{"compound": "RbC8 (rubidium graphite)", "space_group": "No. 70", "method": "r2SCAN+D4", "compressional wave velocity vp [km s⁻¹]": 9.01, "vT [km s⁻¹]": 5.42, "Debye temperature [K]": 360, "expt.": "Debye temperature = 361.9 K (calorimetric, low-temperature calorimetry)"}
{"compound": "Heusler SnTiRu2", "space_group": "No. 225", "method": "hybrid DFT (HSE06)", "E_form [eV atom⁻¹]": -0.84}